Calculated properties

With r2SCAN, we obtain for O at a substitutional site complexed with Ge at a substitutional site in diamond (carbon) (charge 0, Cs symmetry, atom: the defect's O, with 2 C and 1 Ge as neighbours) a single-atom (Einstein) wavenumber (stiffest axis, with all other atoms held) of 900 cm-1, a single-atom (Einstein) wavenumber (middle axis, with all other atoms held) of 866 cm-1 and a single-atom (Einstein) wavenumber (softest axis, with all other atoms held) of 497 cm-1.